At the r2SCAN+rVV10 level, a free-standing (0001) film of 4 cation layers cut from layered hexagonal (P63/mmc) AlN (indexed on a 3.3 × 3.3 × 4.1 Å cell, bare) (remark: not checked against measurements) shows a σ_surf along the 3.29 Å cell vector (tension-positive convention) of 4.55 N/m, a surface stress component perpendicular to the 3.29 Å axis (positive in tension) of 4.55 N/m and an absolute shear surface stress along the 3.29 Å lattice vector of 0.00 N/m.